Formula & Space group & System & Method & Result \\
\hline
Al2RhRu & P4/mmm & +2% uniaxial strain along [110] & PW91 & near-Fermi-level density of states (DOS, window half-width ≈ 0.2 eV) 0.449 states/eV per atom; average Fermi velocity 4.992 10⁵ m/s \\
CuIr & P-6m2 & - & LDA & near-Fermi-level density of states (DOS, window half-width ≈ 0.2 eV) 1.180 states/eV per atom; average Fermi velocity 3.054 10⁵ m/s \\
ordered Sn0.375Ge0.625 & P3m1 & - & RPBE & near-Fermi-level density of states (DOS, window half-width ≈ 0.2 eV) 0.135 states/eV per atom \\
SnMnSe3 & R3 & +2% uniaxial strain along [0001] & PBE & near-Fermi-level density of states (DOS, window half-width ≈ 0.2 eV) 0.412 states/eV per atom; DOS spin polarization near EF 9.85 %; highest spin moment of any atom 4.043 μB; strain energy per atom 1.059 meV/atom; stress along the uniaxial loading direction (positive for tension) 0.763 GPa \\